Calculated properties

r²SCAN run on hexagonal Ga6Mg2Sc (P6/mmm) finished: absorption of a small sphere in water (400 to 700 nm) = 8.4 μm²/μm³, absorption of a small sphere in water (700 to 1350 nm) = 2.9 μm²/μm³
r²SCAN run on hexagonal Cu3Ga2Sc (P6_3/mmc) finished: absorption of a small sphere in water (400 to 700 nm) = 16 μm²/μm³, absorption of a small sphere in water (700 to 1350 nm) = 4.4 μm²/μm³